cubic CuS2(100)/tetragonal CaHCl(001) interface; r2SCAN+rVV10 with HSE06 band edges (remark: this method failed a lab check: a barrier's change between two metals on one substrate); Schottky barrier height for electrons 3.10 eV; Schottky barrier height for holes 1.82 eV
P63/mmc NiSb(10-10) on F-43m AlP(100); r2SCAN+rVV10 with HSE06 band edges (remark: this method failed a lab check: a barrier's change between two metals on one substrate); Schottky barrier height for electrons 0.961 eV; Schottky barrier height for holes 1.30 eV